First-principles data

We ran HSE06-D3//r²SCAN+rVV10 on NMe3 adsorbed on α-quartz SiO2(0001) with 9.7 geminal silanols per nm² (coverage 0.70 × 10¹⁴ cm⁻², molecular state) (remark: the same calculation in r2SCAN+rVV10 missed its lab check) and found that its adsorption energy (negative if bound) is -0.74 eV.